First-principles data

tetragonal Ti-Ag compound TiAg$_{4}$ (100) (space group I4/m), 9.6 Å thick
functional: GGA-PBEsol
γ$_{surf}$: 1.81 J/m²

Ba2SrAg (space group Pnma), (010) surface, 5.5 Å film
functional: r2SCAN meta-GGA
γ$_{surf}$: 0.37 J/m²

mitrofanovite Pt$_{3}$Te$_{4}$ (11$\bar{2}$0), 10.0 Å thick
functional: PET-MAD-S 1.6 (machine-learned potential)
γ$_{surf}$: 0.91 J/m²

tetragonal Ti-Mo-Zn compound Ti$_{3}$Mo$_{2}$Zn (101) (space group P4/mmm), 12.0 Å thick
functional: r2SCAN meta-GGA
γ$_{surf}$: 2.36 J/m²

Ir2Rh (space group P-3m1), (0001) surface, 19.8 Å film
functional: vdW-DF
γ$_{surf}$: 2.47 J/m²

orthorhombic lanthanum aluminum silicide (La$_{2}$AlSi) (space group Pmc2$_{1}$), (010) surface, 12.1 Å thick
functional: DFT-LDA
remark: doubtful: it includes the strain energy of another functional's geometry
γ$_{surf}$: 1.22 J/m²

TiBi2 (space group Fddd), (100) surface, 5.7 Å film
functional: HSE06 hybrid DFT
remark: doubtful: it includes the strain energy of another functional's geometry
γ$_{surf}$: 0.57 J/m²

Zr2TaC2N (space group P3m1), (11-20) surface, 9.7 Å film
functional: r²SCAN+SOC
γ$_{surf}$: 3.06 J/m²

Ti4CO5 (space group C2/m), (100) surface, 12.2 Å film
functional: DFT-LDA
γ$_{surf}$: 0.96 J/m²

tetragonal Ta-Fe compound Ta$_{5}$Fe (110) (space group P4/mmm), 6.7 Å thick
functional: EAM (force field)
γ$_{surf}$: 2.05 J/m²

monoclinic lead cadmium selenide (PbCd$_{2}$Se$_{3}$) (space group C2/c), (010) surface, 12.3 Å thick
functional: HSE06 hybrid DFT
γ$_{surf}$: 0.24 J/m²

cubic Ti-Pd-Ni-Sn compound TiPdNiSn (110) (space group F$\bar{4}$3m), 4.4 Å thick
functional: HSE06 hybrid DFT
remark: doubtful: it includes the strain energy of another functional's geometry
γ$_{surf}$: 1.43 J/m²

rhombohedral Ag-Cu compound Ag$_{5}$Cu$_{2}$ (11$\bar{2}$0) (space group R$\bar{3}$m), 7.0 Å thick
functional: EAM (force field)
γ$_{surf}$: 1.16 J/m²

trigonal Pt-Ag compound Pt$_{7}$Ag$_{2}$ (0001) (space group P$\bar{3}$1m), 13.8 Å thick
functional: GGA-PBEsol
γ$_{surf}$: 1.57 J/m²

CdZn2Se2Te (space group P3m1), (11-20) surface, 8.4 Å film
functional: HISS+SOC
remark: doubtful: it includes the strain energy of another functional's geometry
γ$_{surf}$: 0.31 J/m²

Ga5P3As2 (space group Imm2), (010) surface, 9.8 Å film
functional: GGA-PBEsol
γ$_{surf}$: 0.72 J/m²

tetragonal lanthanum gallium oxide (La$_{3}$GaO) (space group P4/mmm), (110) surface, 10.7 Å thick
functional: GGA-PBEsol
γ$_{surf}$: 0.77 J/m²

orthorhombic titanium tantalum niobium oxide (Ti$_{2}$TaNbO$_{8}$) (space group Immm), (001) surface, 10.1 Å thick
functional: HSE06 hybrid DFT
remark: doubtful: it includes the strain energy of another functional's geometry
γ$_{surf}$: 0.55 J/m²

tetragonal Ti-Ga-Al compound TiGaAl (001) (space group I4$_{1}$/amd), 12.0 Å thick
functional: HSE06 hybrid DFT
remark: doubtful: it includes the strain energy of another functional's geometry
γ$_{surf}$: 1.75 J/m²

NbWMo2 (space group Immm), (010) surface, 9.0 Å film
functional: PET-OMat-S (machine-learned potential)
γ$_{surf}$: 2.78 J/m²

tetragonal magnesium ruthenium phosphide (Mg$_{2}$Ru$_{2}$P) (space group P4/mbm), (100) surface, 9.0 Å thick
functional: PET-OMAD-S (machine-learned potential)
γ$_{surf}$: 2.04 J/m²

γ-MnSe (10$\bar{1}$0), 10.8 Å thick
functional: SCAN+rVV10
remark: not the ground state; doubtful: it includes the strain energy of another functional's geometry
γ$_{surf}$: 0.52 J/m²

tetragonal scandium cobalt silicide (Sc$_{2}$CoSi$_{2}$) (space group P4/mbm), (100) surface, 6.1 Å thick
functional: HSE06 hybrid DFT
remark: doubtful: it includes the strain energy of another functional's geometry
γ$_{surf}$: 1.90 J/m²

monoclinic strontium molybdenum oxide (SrMoO$_{4}$) (space group P2$_{1}$/c), (001) surface, 3.5 Å thick
functional: HSE06 hybrid DFT
γ$_{surf}$: 0.32 J/m²